DFT results

formula; symmetry; case; functional; DOS within ~0.4 eV of EF [states/eV per atom]
GaAu₂MgBa; #119; neutral V_Au center, calculated in a cell of 25 atoms; r²SCAN; 0.515
AlNiLa; #14; Ga_Al center, 1/8 substitution; r²SCAN; 0.526